Computed values

Compound; Symmetry; Case; Method; Remark; Result
MoO2Cl2 on hydroxylated h-La2O3(0001) (10.0 OH/nm²); -; coverage 0.83 × 10¹⁴ cm⁻², molecular state; r²SCAN+rVV10; "partly dissociated, with a bond stretched by over 18%; one of several forms of this termination; the surface is metastable, as it has a lower form; a bond of the surface opens"; "shortest bond from adsorbate Cl to surface La 3.10 Å; shortest bond from adsorbate O to surface La 2.70 Å; shortest bond from adsorbate Mo to surface O 1.86 Å; shortest hydrogen bond (O-H···Cl, from the surface's H to the acceptor) 2.18 Å; largest change in Mo-Cl bond length on adsorption 0.431 Å; largest change in Mo-O bond length on adsorption 0.059 Å"
baddeleyite-type hafnium oxide; -; Ta-on-Hf substitution (TaHf), N↑ − N↓ equivalent to 0 μB at q = +1 and 1 μB at q = 0; HSE06 + one-dimensional multiphonon theory; "from an extrapolated curve; near or past the s-wave limit, so it only shows fast capture; such values missed their lab check badly, and real capture can be far faster"; "direct multiphonon capture cross-section at 300 K (electron capture at charge +1) 1.3e-13 cm²; direct multiphonon capture cross-section at 150 K (electron capture at charge +1) 2.4e-13 cm²; direct multiphonon capture cross-section at 450 K (electron capture at charge +1) 9.4e-14 cm²; direct multiphonon capture coefficient at 300 K (electron capture at charge +1) 1.2e-06 cm³/s; activation energy of the capture cross-section near 300 K (electron capture at charge +1) -0.02 eV"
surface-bound CCCC on silicon-terminated tetragonal MoSi2(112); -; -; rev-vdW-DF2; -; "shortest bond from adsorbate C to surface Si 1.87 Å; shortest bond from adsorbate C to surface Mo 2.23 Å; longest C-C bond length within the adsorbate 1.46 Å"
amorphous ternary oxide containing gallium and zinc in a mole ratio of 2 to 1; -; "Zn atom (bonded to 4 O; 2.73 Å from the defect) at interstitial H (charge -1; as a hydroxyl; nearest metals Zn at 2.6 Å, Zn at 2.6 Å, Zn at 2.6 Å, Zn at 2.7 Å and Zn at 2.7 Å)"; r2SCAN; "not checked against measurements; a learned potential made the glass; metals trap two of the electrons, and in HSE06 such forms are almost never as stable as charge +1; includes a lasting rearrangement of the glass; without the cell's charged background, about 0.2 eV higher per unit of positive charge; with the core hole its sign may differ"; "initial-state Zn 1s binding-energy shift (relative to its element's mean in the defect-free film) -0.20 eV; initial-state Zn 1s binding-energy shift (relative to the same atom without the defect) 0.22 eV"
the gas-phase dissociative ionization e⁻ + CFCl2I → CFCl2 + I⁺ + 2 e⁻; -; -; PBE0-D3(BJ)//ωB97X-D3(BJ); -; thermochemical threshold energy at 0 K 12.14 eV
fcc Ir; Fm-3m; (001) top surface, current in that plane and perpendicular to [110], single crystal with fully diffuse surfaces; r²SCAN + a Boltzmann size-effect model; -; "thin-film resistivity at 295 K (5 nm thick) 8.36 μΩ cm; thin-film resistivity at 295 K (10 nm thick) 6.59 μΩ cm; thin-film resistivity at 295 K (20 nm thick) 5.60 μΩ cm"
cleavage of the Zr-N bond by aqueous F⁻ in the Zr(OH)3-NH2 cluster model of an oxidized Zr nitride surface; -; with 3 extra explicit water molecules and 1 M etchant, route where the new group first attaches to the metal; LC-ωPBE-D3(BJ)/SMD//B3LYP-D4; "this method missed its lab check; the change with temperature is unreliable; the metal has fewer neighbors than in many solids, so may react far more easily than its film; the metal may hold too few waters; ωB97M-V's barriers on metals are below measured ones"; log10 of the Eyring rate per bond in s⁻¹ (80 °C, 1 mol/L of etchant) 6.7
Ru2Si; Pnma; freestanding 0.44 nm (100) film, 10 atomic layers, Ru termination top and bottom, bulk-truncated d_12(Ru–Si) = 0.18 Å; RPBE on rescaled r²SCAN geometries; functionals differ widely on its moments; density of states at the Fermi level 1.13 states/(eV atom)
the reaction AlH(CH3)2* + Ti(CH3)Cl3* → AlH(CH3)2Cl* + Ti(CH3)Cl2* on Al-terminated γ-TiAl(110); -; -; harmonic transition-state theory on optB88-vdW//rev-vdW-DF2; "the same calculation in rev-vdW-DF2 missed its lab check on barriers; a bond is so stretched that an adsorbate may be little more than its pieces"; log10 of the backward rate constant in s⁻¹ (300 °C, per site at unit coverages) 8.7
the aqueous oxidation of the Si-H bond of Si-H on the dimer of a nine-atom cage cut from Si(100) and capped with H (a cluster model of silicon) by peracetic acid; -; 3 further explicit waters, etchant at 1 mol/L, one-step oxidation; ωB97M-V/SMD//B3LYP-D4; "this method missed its lab check; the change with temperature is unreliable; B3LYP-D4 and ωB97M-V disagree, so the saddle may be misplaced; probably too high, as this functional overestimates saddles with a long O-O bond"; "Gibbs energy barrier at 80 °C (largest rise from the reactants or any minimum reached first) 149.7 kJ/mol; log10 of the Eyring rate per bond in s⁻¹ (80 °C, 1 mol/L of etchant) -9.3"
ligand-exchange intermediate for Al(CH3)3(g) + AlH3(g) → AlH(CH3)2(g) + AlH2(CH3)(g); -; singlet, with both the reactant and the product bonds; ωB97M-V//ωB97X-D3(BJ); not checked against measurements; enthalpy at 298 K relative to the separated reactants -114.8 kJ/mol
reaction Al(acac)(CH3)2* → Al(CH3)2* + acac* on Ru(10-15); -; acac: acetylacetonate; optB88-vdW//rev-vdW-DF2; "the same calculation in rev-vdW-DF2 missed its lab check; only an estimate, as no saddle converged; further bonds break past the saddle"; "activation barrier from the adsorbed reactant 0.15 eV; energy of the transition state relative to the gas-phase reactant -2.55 eV"
CsCl-type NiAl(100) (Al-term.) + 1 Ti(ads) per cell; -; cell cross-section parallel to the surface: 131 Å²; r2SCAN; -; mean Al-Ti bond length between added atoms and the substrate 2.64 Å
InGaZnO4 in the amorphous phase; -; O atom (bonded to 1 In and 2 Ga at 1.81 to 2.38 Å), no defects, quench #2; LAK on r²SCAN geometries; "such values missed their lab check; a learned potential made the glass"; quadrupole coupling C_Q of ¹⁷O 4.83 MHz
4H-silicon carbide; P63mc; H–B defect pair (H_{i}–B_{Si}), polytype: 4H, defect charge: -1, total spin: 1/2, Si site: hexagonal, approx. defect point group: C3v; r²SCAN on HSE06 geometries; -; "net spin on all the B atoms 0.34 electrons; net spin on all the C atoms 0.24 electrons; net spin on all the H atoms 0.03 electrons; net spin on all the Si atoms 0.39 electrons"
polar orthorhombic (Pca21) HfO2 with Sc on 3.12% of the cation sites and Ta on 3.12% of the cation sites; -; stress-free, one quasi-random Hf30ScTaO64 cell, single domain, axis 1 the long one and 3 along the polarization as counted from fluorite; HSE06; not checked against measurements; "piezoelectric constant d33 -1.6 pm/V; piezoelectric constant d31 -4.2 pm/V; piezoelectric constant d32 -1.5 pm/V; piezoelectric constant d15 -3.6 pm/V; piezoelectric constant d24 5.5 pm/V; piezoelectric constant d33,f of a clamped film (along c) -3.14 pm/V"